First-principles data

ZrPd₂Au₂ [C2/m] was studied in r2SCAN meta-GGA, where its worst-axis ρ_0λ equals 20.6 ×10⁻¹⁶ Ω m². AgGe₃Te₄ [Pm] was studied in r2SCAN+rVV10, where its worst-axis ρ_0λ equals 26.8 ×10⁻¹⁶ Ω m². Within r2SCAN meta-GGA, VPdAu6 [P4/mmm] is found to have a worst-axis ρ_0λ of 42.0 ×10⁻¹⁶ Ω m². Within r2SCAN meta-GGA, La₂MgZn₄Al₃ [P4̄m2] is found to have a worst-axis ρ_0λ of 25.0 ×10⁻¹⁶ Ω m². Ti₅VRu₄ [P4/mmm] was studied in r2SCAN meta-GGA, where its worst-axis ρ_0λ equals 29.9 ×10⁻¹⁶ Ω m². Y₂ScCuAl₃Ge₂ [Amm2] was studied in r2SCAN meta-GGA, where its worst-axis ρ_0λ equals 26.9 ×10⁻¹⁶ Ω m². Sr2MgAu4Ge3 [P-4m2] was studied in r2SCAN meta-GGA, where its worst-axis ρ_0λ equals 19.4 ×10⁻¹⁶ Ω m². Within r2SCAN meta-GGA, Ca₃Ag₃Al [C2/m] is found to have a worst-axis ρ_0λ of 35.5 ×10⁻¹⁶ Ω m². Within r2SCAN meta-GGA, BaAu₂Al₃ [C2/m] is found to have a worst-axis ρ_0λ of 53.8 ×10⁻¹⁶ Ω m². Y₅ZnAl₄ [P4/mmm] was studied in r2SCAN meta-GGA, where its worst-axis ρ_0λ equals 47.4 ×10⁻¹⁶ Ω m². Sm₅Tl₃ [I4/mcm] was studied in r2SCAN meta-GGA, where its worst-axis ρ_0λ equals 72.6 ×10⁻¹⁶ Ω m² and its current spin polarisation P equals 18 %. Ba5InGa5 [P-6m2] was studied in r2SCAN meta-GGA, where its worst-axis ρ_0λ equals 53.9 ×10⁻¹⁶ Ω m². Nd2Tl [P63/mmc] was studied in r2SCAN meta-GGA, where its worst-axis ρ_0λ equals 25.8 ×10⁻¹⁶ Ω m² and its current spin polarisation P equals 32 %. Mg₃Ni₂Pd [P4/mmm] was studied in r2SCAN meta-GGA, where its worst-axis ρ_0λ equals 12.8 ×10⁻¹⁶ Ω m² and its current spin polarisation P equals 37 %. Pd₂In [Pnma] was studied in r2SCAN meta-GGA, where its worst-axis ρ_0λ equals 23.4 ×10⁻¹⁶ Ω m². Sr₂ZnSbO₆ [P2₁/c] was studied in r2SCAN meta-GGA, where its worst-axis ρ_0λ equals 28.8 ×10⁻¹⁶ Ω m² and its current spin polarisation P equals -99 %. Within r2SCAN meta-GGA, Sc₃CoGa [Fmmm] is found to have a worst-axis ρ_0λ of 34.8 ×10⁻¹⁶ Ω m². LaCu₄Al₆ [P6̄m2] was studied in r2SCAN meta-GGA, where its worst-axis ρ_0λ equals 24.6 ×10⁻¹⁶ Ω m². Within r2SCAN meta-GGA, W2Mn3Fe [P63/mmc] is found to have a worst-axis ρ_0λ of 30.7 ×10⁻¹⁶ Ω m². MgNiRh₄In₂ [P4/mmm] was studied in r2SCAN meta-GGA, where its worst-axis ρ_0λ equals 26.2 ×10⁻¹⁶ Ω m² and its current spin polarisation P equals 50 %. BaV₆S₈ [R3̄] was studied in r2SCAN meta-GGA, where its worst-axis ρ_0λ equals 40.5 ×10⁻¹⁶ Ω m². Within r2SCAN meta-GGA, TiAgAl₆ [P6̄m2] is found to have a worst-axis ρ_0λ of 17.5 ×10⁻¹⁶ Ω m². Ta₂PtTe₆ [C2/m] was studied in r2SCAN+rVV10, where its worst-axis ρ_0λ equals 112 ×10⁻¹⁶ Ω m². Within r2SCAN meta-GGA, Ca₃Ta₃NbN₈ [R3̄m] is found to have a worst-axis ρ_0λ of 28.2 ×10⁻¹⁶ Ω m². AgCu₂Se₂ [P3̄m1] was studied in r2SCAN+rVV10, where its worst-axis ρ_0λ equals 134 ×10⁻¹⁶ Ω m². Within r2SCAN meta-GGA, YSc₃Pt₄ [P4/mmm] is found to have a worst-axis ρ_0λ of 8.75 ×10⁻¹⁶ Ω m². Within r2SCAN meta-GGA, BaCa₂LaRh [P4/mmm] is found to have a worst-axis ρ_0λ of 29.6 ×10⁻¹⁶ Ω m² and a current spin polarisation P of -25 %. Within r2SCAN meta-GGA, Sm2Mn2Fe15 [R-3m] is found to have a worst-axis ρ_0λ of 21.5 ×10⁻¹⁶ Ω m² and a current spin polarisation P of 73 %. ScHfNi₂Sn₂ [P3m1] was studied in r2SCAN meta-GGA, where its worst-axis ρ_0λ equals 26.2 ×10⁻¹⁶ Ω m². Within r2SCAN meta-GGA, Sr2PtAl7 [P-4m2] is found to have a worst-axis ρ_0λ of 40.0 ×10⁻¹⁶ Ω m². CaAu2BiSb [P21/m] was studied in r2SCAN+rVV10, where its worst-axis ρ_0λ equals 120 ×10⁻¹⁶ Ω m². Ta₄Cr₃Fe [Pmmm] was studied in r2SCAN meta-GGA, where its worst-axis ρ_0λ equals 14.1 ×10⁻¹⁶ Ω m² and its current spin polarisation P equals -5 %.